Task: estimate the HSE06 on r²SCAN geometries result for an O atom (bonded to 2 Ga and 1 Zn; 2.49 Å from the defect) at an O vacancy holding two H (charge +2; as one H on metal and a hydroxyl; the missing O was bonded to 3 Ga; nearest metals Ga at 1.6 Å, Ga at 2.1 Å, Ga at 2.7 Å, Ga at 2.9 Å and In at 3.4 Å) in a-InGaZnO4 cooled at a rate of 3 × 10¹² K/s (remark: such values missed their lab check; a learned potential made the glass; includes a lasting rearrangement of the glass).
Answer: nuclear quadrupole coupling constant C_Q of ¹⁷O -4.54 MHz